formula  symmetry  functional  theoretical band-gap energy [eV]
Au₂PtBa₃Sb₃  R32, no. 155  HSE03  0.00